Simulation summary

Compound  Symmetry  System  Method  Remark  Result
Ti2Ag5  I4/mmm  (110) surface, 8.2 Å film  HSE06  -  computed band gap 0.0 eV
Zn2PSb2As  #9  -  PET-OMAD-S (machine-learned potential)  -  bulk modulus B 57 GPa
Bi2SSe2  Pnma  -  PBEsol  -  computed minimum vertical band gap 0.906 eV
Cu7Zn2  #189  (10-10) facet, 18.0 Å film  MACE-MPA-0 (machine-learned potential)  -  surface energy 1.1 J m-2
HfTi3C2N2  #99  (110) facet, 6.5 Å film  r²SCAN+SOC  -  work function φ 3.3 eV
VCoGe  Pnma  (100) surface, 14.9 Å film  PBEsol  -  average DOS within approximately ±0.2 eV of the Fermi level 0.725 states/eV per atom
Rb4Zn2PbSn  #38  neutral lead-on-zinc antisite defect, 32-atom cell  r2SCAN  doubtful: the moment doesn't fit the electron count, so bands are partly filled on this k-mesh  computed HOMO-LUMO energy gap ΔE_HL 0.000 eV
MnSbTe  #14  (001) facet, 11.8 Å film  r2SCAN  doubtful  work function φ 4.5 eV
Sc5GeS4  -  (110) film, about 12 Å thick ({210} on the underlying cubic axes), with In for the outermost Sc  mBEEF  -  work function φ 4.5 eV
HfZrBi  #107  -  optB86b-vdW  doubtful: it includes the strain energy of another functional's geometry  formation energy per atom -0.2 eV atom⁻¹
Pt7ZnSi2  #139  neutral zinc-on-platinum antisite defect (12-fold site), 30-atom cell, from the pure elements  PBEsol  -  formation energy -0.7 eV
YTlSeTe  P-6m2  (11-20) surface, 6.3 Å film  HSEsol  doubtful: it includes the strain energy of another functional's geometry  surface energy 0.6 J m-2
Ir4BiSb3Se4  #146  -  HSEsol  -  strong-absorption onset (α = 10 μm⁻¹) 2.097 eV; R(589 nm) 45.85 %; n(589 nm) 5.148; absorption index k at 589 nm 0.481; n(193 nm) 1.808; absorption index k at 193 nm 2.574
MgHg5SeTe5  #1  phosphorus-for-tellurium substitution (site 2 of 5), 1 in 15  MACE-MPA-0+D3(BJ) (machine-learned potential)  -  energy of substitution 0.7 eV
Ge7Si5C2  #160  tin-for-germanium substitution (site 7 of 7), 1 in 21  r2SCAN  -  average DOS within approximately ±0.4 eV of the Fermi level 0.075 states/eV per atom
Ba3Si2GeO9  #166  -  PBEsol  -  bulk modulus B 138 GPa